DFT results

SrPb2F6 (space group P-3m1) by PBEsol (remark: doubtful) -> effective mass of electrons 1.00 mₑ
Y2ScAlO6 (space group R3) by PBEsol -> incompressibility 154 GPa